DFT results

DFT (r2SCAN) run on YPtSi (Pnma) finished: spin polarisation of the current, negative for the minority spin = 0.0 %